Simulation summary

r²SCAN predicts that trigonal PtTeSe (P3m1, No. 156) has a basal-plane ρλ of 40.19 10⁻¹⁶ Ω m² and a ρ_0 × λ (∥ c) of 34.69 10⁻¹⁶ Ω m².
r²SCAN predicts that Zr2AlN (R3m) (on the lattice of Zr2GaN) has a basal-plane ρλ of 13.74 10⁻¹⁶ Ω m² and a ρ_0 × λ (∥ c) of 23.71 10⁻¹⁶ Ω m².
GGA-PBEsol predicts that hexagonal Cu2Pt3La (P6/mmm, No. 191) has a basal-plane ρλ of 16.69 10⁻¹⁶ Ω m², a ρ_0 × λ (∥ c) of 10.70 10⁻¹⁶ Ω m², a Hill-averaged Poisson ratio of 0.308, an isotropic aggregate V_P of 4.463 km s⁻¹, a shear sound speed (polycrystalline) of 2.349 km s⁻¹ and an elastic Debye temperature θ_D of 304.3 K.
GGA-PBEsol gives tetragonal Pt2TiZrCa (I-4m2, No. 119) a basal-plane ρλ of 23.10 10⁻¹⁶ Ω m², a ρ_0 × λ (∥ c) of 15.68 10⁻¹⁶ Ω m², a Hill-averaged Poisson ratio of 0.357, an isotropic aggregate V_P of 4.359 km s⁻¹, a shear sound speed (polycrystalline) of 2.057 km s⁻¹ and an elastic Debye temperature θ_D of 249.1 K.
r²SCAN predicts that NiSi2 (Fm-3m) (+3.6% biaxial strain in the (111) plane, other dimensions held) has a basal-plane ρλ of 12.39 10⁻¹⁶ Ω m², a ρ_0 × λ (∥ c) of 14.52 10⁻¹⁶ Ω m², a strain energy of 36.53 meV per atom and a mean in-plane normal stress in the tension-positive convention of 11.27 GPa.
r²SCAN predicts that hexagonal AgPt (P-6m2, No. 187) has a basal-plane ρλ of 7.299 10⁻¹⁶ Ω m² and a ρ_0 × λ (∥ c) of 13.92 10⁻¹⁶ Ω m².
GGA-PBEsol predicts that tetragonal AuNi2CuN (P4/mmm, No. 123) has a basal-plane ρλ of 10.46 10⁻¹⁶ Ω m², a ρ_0 × λ (∥ c) of 27.94 10⁻¹⁶ Ω m², a Hill-averaged Poisson ratio of 0.346, an isotropic aggregate V_P of 5.221 km s⁻¹, a shear sound speed (polycrystalline) of 2.532 km s⁻¹ and an elastic Debye temperature θ_D of 380.6 K.
GGA-PBEsol gives AlIr2Sn2 (P-3m1) a basal-plane ρλ of 17.05 10⁻¹⁶ Ω m², a ρ_0 × λ (∥ c) of 32.40 10⁻¹⁶ Ω m², a Hill-averaged Poisson ratio of 0.344, an isotropic aggregate V_P of 4.431 km s⁻¹, a shear sound speed (polycrystalline) of 2.158 km s⁻¹ and an elastic Debye temperature θ_D of 275.4 K.
r²SCAN+rVV10 gives TaNiSi (F-43m) (+2% biaxial strain in the (001) plane, other dimensions held) a basal-plane ρλ of 9.706 10⁻¹⁶ Ω m², a ρ_0 × λ (∥ c) of 9.871 10⁻¹⁶ Ω m², a strain energy of 16.16 meV per atom and a mean in-plane normal stress in the tension-positive convention of 8.327 GPa.
GGA-PBEsol gives tetragonal SnInAu2Ba (I-4m2, No. 119) a basal-plane ρλ of 11.93 10⁻¹⁶ Ω m², a ρ_0 × λ (∥ c) of 30.08 10⁻¹⁶ Ω m², a Hill-averaged Poisson ratio of 0.347, an isotropic aggregate V_P of 3.120 km s⁻¹, a shear sound speed (polycrystalline) of 1.509 km s⁻¹ and an elastic Debye temperature θ_D of 171.5 K.
r²SCAN gives tetragonal Zn2ScSb (I4/mmm, No. 139) a basal-plane ρλ of 11.58 10⁻¹⁶ Ω m² and a ρ_0 × λ (∥ c) of 9.347 10⁻¹⁶ Ω m².
BLYP gives Nb (Im-3m) (-1.5% uniaxial strain along [001]) a basal-plane ρλ of 4.017 10⁻¹⁶ Ω m², a ρ_0 × λ (∥ c) of 3.942 10⁻¹⁶ Ω m², a strain energy of 1.819 meV per atom and a stress along the uniaxial loading direction (positive for tension) of -1.687 GPa.
r²SCAN gives RuIr2Cu (P4/mmm) a basal-plane ρλ of 4.929 10⁻¹⁶ Ω m² and a ρ_0 × λ (∥ c) of 8.607 10⁻¹⁶ Ω m².
r²SCAN predicts that rhombohedral InZr2C (R-3m, No. 166) has a basal-plane ρλ of 15.28 10⁻¹⁶ Ω m² and a ρ_0 × λ (∥ c) of 59.75 10⁻¹⁶ Ω m².
r²SCAN predicts that tetragonal InNi2Au (I-4m2, No. 119) has a basal-plane ρλ of 13.14 10⁻¹⁶ Ω m² and a ρ_0 × λ (∥ c) of 6.947 10⁻¹⁶ Ω m².
r²SCAN predicts that tetragonal CuIr2Nb (I4/mmm, No. 139) has a basal-plane ρλ of 12.53 10⁻¹⁶ Ω m² and a ρ_0 × λ (∥ c) of 6.484 10⁻¹⁶ Ω m².
N12 predicts that PdAu3 (I4/mmm) has a basal-plane ρλ of 9.681 10⁻¹⁶ Ω m² and a ρ_0 × λ (∥ c) of 10.40 10⁻¹⁶ Ω m².
GGA-PBEsol predicts that Y3PTe2 (P-3m1) has a basal-plane ρλ of 19.18 10⁻¹⁶ Ω m², a ρ_0 × λ (∥ c) of 21.04 10⁻¹⁶ Ω m², a Hill-averaged Poisson ratio of 0.268, an isotropic aggregate V_P of 4.662 km s⁻¹, a shear sound speed (polycrystalline) of 2.626 km s⁻¹ and an elastic Debye temperature θ_D of 293.7 K.
r²SCAN predicts that cubic SnHf3 (Pm-3m, No. 221) has a basal-plane ρλ of 16.46 10⁻¹⁶ Ω m² and a ρ_0 × λ (∥ c) of 16.29 10⁻¹⁶ Ω m².
GGA-PBEsol predicts that Hf2VAu (P4/mmm) has a basal-plane ρλ of 7.863 10⁻¹⁶ Ω m², a ρ_0 × λ (∥ c) of 11.47 10⁻¹⁶ Ω m², a Hill-averaged Poisson ratio of 0.390, an isotropic aggregate V_P of 3.746 km s⁻¹, a shear sound speed (polycrystalline) of 1.593 km s⁻¹ and an elastic Debye temperature θ_D of 204.8 K.
r²SCAN gives tetragonal CuScHf (I4mm, No. 107) a basal-plane ρλ of 8.377 10⁻¹⁶ Ω m² and a ρ_0 × λ (∥ c) of 18.52 10⁻¹⁶ Ω m².
GGA-PBEsol predicts that IrCuGa4 (P4/mmm) has a basal-plane ρλ of 8.485 10⁻¹⁶ Ω m², a ρ_0 × λ (∥ c) of 9.585 10⁻¹⁶ Ω m², a Hill-averaged Poisson ratio of 0.401, an isotropic aggregate V_P of 4.024 km s⁻¹, a shear sound speed (polycrystalline) of 1.638 km s⁻¹ and an elastic Debye temperature θ_D of 217.6 K.
GGA-PBEsol gives rhombohedral CdAu2Sr (R-3m, No. 166) a basal-plane ρλ of 11.03 10⁻¹⁶ Ω m², a Hill-averaged Poisson ratio of 0.312, an isotropic aggregate V_P of 2.860 km s⁻¹, a shear sound speed (polycrystalline) of 1.496 km s⁻¹ and an elastic Debye temperature θ_D of 172.3 K.
GGA-PBEsol gives hexagonal AlZn3Sr2 (P-6m2, No. 187) a basal-plane ρλ of 11.45 10⁻¹⁶ Ω m², a ρ_0 × λ (∥ c) of 13.75 10⁻¹⁶ Ω m², a Hill-averaged Poisson ratio of 0.259, an isotropic aggregate V_P of 4.003 km s⁻¹, a shear sound speed (polycrystalline) of 2.284 km s⁻¹ and an elastic Debye temperature θ_D of 260.4 K.